DFT results

Crystal	Case	Functional	Remark	Quadrupole coupling C_Q of ¹⁷O [MHz]	Field-gradient asymmetry η
a-InGaZnO₄ model prepared by cooling at 3 K/ps	O atom (bonded to 1 In, 1 Ga and 2 Zn; 3.50 Å from the defect) at interstitial H (charge +1; as a hydroxyl; nearest metals Zn at 2.4 Å, Zn at 2.5 Å, In at 2.6 Å, Ga at 2.9 Å and In at 3.0 Å)	r²SCAN	such values missed their lab check; a learned potential made the glass; includes a lasting rearrangement of the glass	4.04	0.40